amorphous InGaZnO_x (In/Ga/Zn molar ratio 1/4/1), O atom (of a hydroxyl; neighbours Ga at 1.97 Å (which has 4 O), Ga at 2.04 Å (4 O), Zn at 2.09 Å (4 O); H at 1.002 Å; 1.0 Å from the defect) at interstitial H (charge -1; as a hydroxyl; nearest metals Ga at 2.3 Å, Zn at 2.6 Å, Ga at 2.6 Å, In at 2.8 Å and Zn at 2.9 Å) / LAK ΔSCF on r²SCAN geometries (remark: a learned potential made the glass; metals trap two of the electrons, and in HSE06 such forms are almost never as stable as charge +1; includes a lasting rearrangement of the glass; without the cell's charged background, about 0.2 eV higher per unit of positive charge) / O 1s core-level binding energy shift relative to the O average in the defect-free film 1.95 eV
Mo_W at the (114)[1-10] symmetric tilt grain boundary in C11b WSi2, area per solute atom of 0.82 nm² / DFT-r2SCAN (remark: not checked against measurements) / E_seg,min (from a substitutional site in bulk WSi2, negative if bound) -0.05 eV
amorphous InGaZnO4, reaction Ga-O + NH3 → Ga-NH2 + H-O of one molecule with one Ga-O bond, at one 1.91 Å bond picked for a low transition state, with the attacked Ga bonded to 5 O, and the leaving O to 2 Ga and 1 In at angles of 104° and 105° to the bond / transition-state theory on r²SCAN+rVV10 (remark: not checked against measurements; a learned potential made the glass; other bonds change too; may be several orders of magnitude too high; the search is unsure in glasses with a metal; rough, as the saddle's unstable mode wasn't resolved; no tunnelling or back reaction) / common logarithm of the rate per bond in s⁻¹ at sorption equilibrium with 1 bar of gas at 25 °C -4.1
clean (0001) surface of ruthenium, band of the C-O stretch of CO bonded to Ru (mixed with the C-O stretch of CO bonded to W; one mode per cell) at the reacting site before the step W(CO)5* → W(CO)4* + CO* (earlier: W(CO)6 dissociates at its bond to CO), in-plane cell area of 1.0 nm² / r²SCAN+rVV10 (remark: such values missed their lab check in r2SCAN+rVV10) / harmonic vibrational wavenumber ν̃ 2013 1/cm
clean (111) surface of Pd, reaction WCl5 → WCl4* + Cl* (dissociative adsorption), A = 1.05 nm² per surface cell / RPBE//r²SCAN+rVV10 (remark: r2SCAN+rVV10 missed its lab check on barriers; its electronic state is in doubt) / forward reaction barrier from the adsorbed state 0.16 eV / TS energy vs. separated reactants -0.53 eV / barrier for the reverse reaction 0.05 eV
gas-phase protolysis Nb((CH3)3CN)(N(CH3)2)3 + (CH3)2NNH2 → Nb(CH3N(CH3)NH)((CH3)3CN)(N(CH3)2)2 + HN(CH3)2 / ωB97X-D3(BJ) / ΔrS(298 K, 1 bar) -15.6 J/(mol K) / change in zero-point energy on reaction 1.4 kJ mol⁻¹
gallium zinc oxide (amorphous, 1 Ga per 1 Zn), O atom (neighbours Ga at 1.86 Å (which has 4 O), Ga at 1.93 Å (4 O), Ga at 1.97 Å (4 O); 1.86 Å from the defect) at an O vacancy (charge +2; the missing O was bonded to 2 Ga and 1 Zn; nearest metals Ga at 2.0 Å, Ga at 2.4 Å, Zn at 2.7 Å, Ga at 3.5 Å and Ga at 3.7 Å) / DFT-r2SCAN (remark: not checked against measurements; a learned potential made the glass; without the cell's charged background, about 0.2 eV higher per unit of positive charge; with the core hole its sign may differ) / initial-state O 1s core-level binding energy shift relative to the O average in the defect-free film 0.82 eV / initial-state O 1s core-level shift (CLS) from the same atom's binding energy in the pristine structure 0.58 eV
cubic Y2O3 (Ia-3), Si on Y's site, charge +2, C1 but nearly C2 symmetry, local vibrational mode: the highest of 4, mainly a stretch of O-Si / DFT-r2SCAN (remark: its lab check passed, but had no case like this) / ω_harm 794 1/cm / wavenumber ν̃ in the harmonic approximation (Si-30 replacing Si-28 on the defect's Si site) 783 1/cm / harmonic wavenumber after ¹⁶O → ¹⁸O isotopic substitution of one oxygen atom 1.68 Å from the defect's silicon 780 1/cm
single As atom adsorbed on a suspended 2H-MoS2 monolayer / DFT-HSE06 (remark: the same atoms are lower as another defect; not checked against measurements) / binding energy of the free neutral atom to the sheet (positive if bound) 0.08 eV
SiCl3(ads) → SiCl2(ads) + Cl(ads) on the Rh(100) surface / r²SCAN+rVV10//rev-vdW-DF2 (remark: the same calculation in rev-vdW-DF2 missed its lab check) / reaction barrier measured from the adsorbed reactant 0.03 eV
AlN(10-10), with one NH2 on each top Al and one H on each top N, band of the N-H stretch of weakly hydrogen-bonded NH bonded to Al and Hf (one mode per cell) at the reacting site after the step N-H* + Hf(NMe2)4 → N-Hf(NMe2)3* + HNMe2, 0.9 nm² cell / rev-vdW-DF2 (remark: the product may have lower forms) / harmonic vibrational wavenumber ν̃ 3294 1/cm
clean (111) surface of aluminum, band of the antisymmetric deformation of CH3 bonded to Si (mixed with the umbrella of CH3 bonded to N; 7 modes per cell) at the reacting site before the step SiMe3* → SiMe2* + Me* (earlier: SiMe3(NMe2) dissociates at its bond to NMe2), in-plane cell area of 1.1 nm² / r²SCAN+rVV10 (remark: such values missed their lab check in r2SCAN+rVV10) / intensity-weighted band centre (harmonic) 1441 1/cm / harmonic frequency with H replaced by D 1053 1/cm
3C-SiC (F-43m, #216), interstitial Mn atom (Mn_i), +1 charge state, 1 × 10²⁰ defects per cm³, excluding phonon scattering by free carriers / r²SCAN + T-matrix and Boltzmann transport (remark: this method missed its lab check on dopants that give free carriers; the defect's scattering is probably a little low; may not be converged in the phonon mesh) / phonon thermal conductivity kph at room temperature for a Casimir length of 20 nm 29.0 W/m·K / phonon thermal conductivity kph at room temperature for a Casimir length of 100 nm 65.1 W/m·K / phonon thermal conductivity kph at room temperature for a Casimir length of 1000 nm 123 W/m·K
regular Si atom (as a self-trapping site) near the interface of SiO2 on Si(001) (model 2), 4.9 Å into the amorphous SiO2 from interface 2, at a site bonded to 4 O, Fermi level at the VBM of Si / DFT-r2SCAN (remark: one site in one model; not checked against measurements) / formation energy relative to the as-built neutral site at charge 0 0.00 eV
antipolar orthorhombic (Pbca) HfO2 with La on 6.25% of cation sites, compensating vacancies on 1.56% and uncompensated vacancies on 1.56% of O sites, fully relaxed Hf30La2O62 supercell, one special quasi-random structure / DFT-r2SCAN (remark: not checked against measurements) / E − E_Pca2_1 -9.3 meV per formula unit
HfO2 (Pca21), W on Hf's site, charge -3, spin 1/2, about C1 symmetry, nucleus: Hf with 8 O at 2.03 to 2.86 Å, 3.7 Å from the atom with the most spin / r²SCAN on HSE06 geometries (remark: hardly checked against measurements for such a metal; the electron may be partly the host's own; the isotropic part lacks core polarization) / A_iso(¹⁷⁷Hf) 16.8 MHz / ¹⁷⁷Hf dipolar HFC A_dip (A∥ = A_iso + 2A_dip) 0.65 MHz
low-cristobalite SiO2(101) (single-silanol coverage: 4.9 nm⁻²), band of the O-H stretch of weakly hydrogen-bonded OH bonded to Si (the 3rd highest in wavenumber of 3 such; one mode per cell) at the reacting site after the step Hf-O-H* + TiCl4 → Hf-O-TiCl3* + HCl (earlier: HfCl4 binds at O-H and loses Cl as HCl, then H2O replaces the grafted group's Cl with OH, releasing HCl (three times)), in-plane cell area of 1.6 nm² / r²SCAN+rVV10 (remark: such values missed their lab check in r2SCAN+rVV10; the product may have lower forms; rough for a hydrogen-bonded group) / Morse-estimated fundamental ν01 3401 1/cm
product complex for the gas-phase abstraction reaction TiBr4 + GeH3 → TiBr3 + GeH3Br, calculated as a doublet / ωB97X-D3(BJ) / r_Ti–Br (bond cleaved in the reaction) 2.58 Å / Mayer bond index of the Ti-Br bond that the reaction cleaves 0.52 / Ge–Br separation for the bond created by the reaction 2.37 Å / Ge-Br MBO (bond formed on reaction) 0.79
gas-phase protolysis Pt(CH3)3Cp + HCl → Pt(CH3)2CpCl + CH4 / ωB97X-D3(BJ) / ΔrS(298 K, 1 bar) -17.7 J/(mol K)
zb-AlN:Be,Zr with Be on 25% and Zr on 25% of cation sites, fully relaxed Al24Be12Zr12N48 supercell, one special quasi-random structure / r²SCAN+rVV10 (remark: not checked against measurements) / unit-cell dimension a 4.440 Å
surface reaction AlH3I* → AlH2I* + H* over θ-CuAl2(101) (Al/Cu termination) / harmonic transition-state theory on optB88-vdW//rev-vdW-DF2 (remark: the same calculation in rev-vdW-DF2 missed its lab check on barriers; no saddle was found on the path) / decadic logarithm of the forward rate coefficient in s⁻¹ at 200 °C 11.9 / decadic logarithm of the forward rate coefficient in s⁻¹ at 300 °C 12.1 / decadic logarithm of the forward rate coefficient in s⁻¹ at 400 °C 12.4 / log10 of the backward rate constant in site⁻¹ s⁻¹ at 300 °C and unit coverages 10.2
single W adatom on Mo(110) with 0.25 ML Ir substituted into the top layer / transition-state theory on PBEsol with r²SCAN+rVV10's prefactor (remark: not checked against measurements; the added element's arrangement is assumed) / rate constant k_hop(25 °C) per path, easiest direction 1.6e-11 s⁻¹ / rate constant k_hop(100 °C) per path, easiest direction 7.5e-07 s⁻¹ / rate constant k_hop(250 °C) per path, easiest direction 0.16 s⁻¹ / rate constant k_hop(400 °C) per path, easiest direction 140 s⁻¹
magnesium interstitial in amorphous Ta3N5, q = +2, EF = Eg/2 above the VBM, average of the lowest-energy sites of all cells / HSE06 on r²SCAN geometries (remark: not checked against measurements; a learned potential made the glass; the glass settled further in some cells) / solution energy referenced to the isolated Mg atom -5.13 eV
reactant complex of the gas-phase ligand exchange TiCpCl3 + AlCl3 → TiCl4 + AlCpCl2, multiplicity = 1 / r²SCAN-D4//ωB97X-D3(BJ) (remark: not checked against measurements) / enthalpy change from the free reactants at 298 K -69.7 kJ mol⁻¹
a free-standing (001) film of 6 cation layers cut from polar orthorhombic (Pca21) Hf0.5Zr0.5O2, polar axis c, Hf and Zr in alternate planes, 1×2 cell, with 2 × (OH⁻ added on the positive face and H⁺ added on the negative face), doped with 1 Ta for Hf and 1 N for O per 53 Å² cell, dopants in the outermost cation layer at the polarization's negative face / LDA on r²SCAN+rVV10 geometries (remark: not checked against measurements) / Ta substitution energy, monoclinic TaON in, monoclinic HfO2 out -0.401 eV per Ta
interstitial Ga near the interface of amorphous SiO2 on amorphous InGaZnO4 (model 2), 2.3 Å into the amorphous SiO2 from interface 2, bonded to 4 O at charge +3, bonded to 1 O at charge +1 / HISS (remark: one site in one model; not converged with the cell's size; its depth differs with its charge; the same calculation in HSE06 missed its lab check) / (+3/+1) charge transition level above the VBM of amorphous InGaZnO4 2.82 eV
gaseous La(NCO)3, name: tris(isocyanato)lanthanum / ωB97X-D3(BJ) / q_Hirshfeld(La) 1.27 e / Hirshfeld charge on each isocyanato ligand -0.42 e
the second transition state in the aqueous cleavage of the Si-O bond of Si(OSiH3)F2-OSiH3 (a cluster model of SiO2) by OH⁻, 4 further explicit waters, etchant at 1 mol/L, associative path; at this point: Si-O breaks / B3LYP-D4/C-PCM / Si(central)–O(leaving) bond length 2.729 Å / imag. freq. (abs. value) 71 1/cm
an extra Rh atom in amorphous Nb2O5, charge +1, Fermi level at mid-gap, mean over cells' lowest sites / HSE06 on r²SCAN geometries (remark: not checked against measurements; a learned potential made the glass; the glass settled further in some cells) / solution energy referenced to the isolated Rh atom -4.17 eV
zinc-blende GaAs (F-43m, #216), defect pair of O at the As position and Be at the Ga position (O_As–Be_Ga), most stable geometry for each charge state / DFT-r2SCAN / minimum principal component of the elastic dipole tensor for q = 0 (positive = expansive) -15.5 eV / second-largest principal component of the elastic dipole tensor for charge state 0 (positive if the defect expands the lattice) -15.5 eV / largest principal value of the elastic dipole tensor in charge state 0 (positive for lattice expansion) -2.9 eV
the gas-phase protolysis RuCp2 + CH3CH2OH → Ru(CH3CH2O)Cp + CpH / r²SCAN-D4//ωB97X-D3(BJ) (remark: the same calculation in ωB97M-V missed its lab check on activation energies; the saddle lies below the separated products) / singlet TS enthalpy relative to isolated reactants (T = 298 K) 164.2 kJ mol⁻¹
dissociation step *cyclo[CH(SiH3)CHCHCHCH] → *C5H5 + *SiH3 on HfSi(210) (Si-terminated, axes b < c < a) / harmonic transition-state theory on r²SCAN+rVV10//rev-vdW-DF2 (remark: the same calculation in rev-vdW-DF2 missed its lab check on barriers) / decadic logarithm of the forward rate coefficient in s⁻¹ at 200 °C 8.9 / decadic logarithm of the forward rate coefficient in s⁻¹ at 300 °C 9.7 / decadic logarithm of the forward rate coefficient in s⁻¹ at 400 °C 10.2 / log10 of the backward rate constant in site⁻¹ s⁻¹ at 300 °C and unit coverages 4.0 / log10 of the reactive sticking coefficient at 300 °C 0.0